{"compound": "monoclinic SiGe", "space_group": "Cm, No. 8", "system": "substitutional P on the Si site (next to 3 Ge and 1 Si), substitution level 1/18", "method": "r2SCAN", "energy of substitution [eV]": 0.5}
{"compound": "tetragonal Pt2YMg4", "space_group": "P4_2/mnm, No. 136", "method": "PBEsol", "average DOS within approximately ±0.4 eV of the Fermi level [states/eV per atom]": 0.531}
{"compound": "tetragonal Cu2Pt9Co", "space_group": "P4/mmm, No. 123", "system": "neutral missing Pt atom (site 4 of 4), 48-atom host supercell", "method": "PBEsol", "average DOS within approximately ±0.4 eV of the Fermi level [states/eV per atom]": 1.042, "spin polarization around the Fermi energy [%]": -20.16, "total spin magnetic moment of the cell [μ_B]": 10.82, "max. atomic spin moment ms [μ_B]": 2.009}
{"compound": "ε-Ti2N", "space_group": "P4_2/mnm, No. 136", "system": "substitutional W on the Ti site, substitution level 1/16", "method": "r2SCAN", "energy of substitution [eV]": 1.6}
{"compound": "orthorhombic In4NPAs2", "space_group": "Pmm2, No. 25", "system": "neutral P antisite on the In site (next to 2 N), 32-site supercell, all Δμ = 0 relative to the elemental phases", "method": "AM05", "remark": "doubtful: it includes the strain energy of another functional's geometry", "energy of formation [eV]": 1.0}
{"compound": "SrCa2Pd2", "space_group": "P4/mbm", "method": "PBEsol", "E_form [eV atom⁻¹]": -0.5}
{"compound": "trigonal InPd2S3", "space_group": "P-3m1, No. 164", "method": "r2SCAN", "average DOS within approximately ±0.4 eV of the Fermi level [states/eV per atom]": 0.426}
{"compound": "Pt4B", "space_group": "R-3m", "system": "(0001) surface, 15.8 Å film", "method": "r2SCAN", "work function φ [eV]": 5.5}